Calculated properties

hexagonal GaB5N3P3 in P-6m2, at 0.5 GPa by rev-vdW-DF2 → V/N 13.0 A^3/atom